## an O vacancy near the interface of amorphous HfO2 on amorphous In2O3, 6.5 Å into the amorphous In2O3 from interface 1, at a site bonded to 4 In
HISS results
remark: one site in one model; shallow levels aren't counted; a lower structure may be missing
stable charge state across the a-In$_{2}$O$_{3}$ band gap: 2 e